Computed values

| formula | symmetry | functional | result |
|---|---|---|---|
| As2 Nb1 Ni1 | Pnma, #62 | r²SCAN | formation energy -0.55 eV/atom |
| Be3 Te4 Zn1 | I-42m, #121 | HSE | calculated band gap 2.75 eV |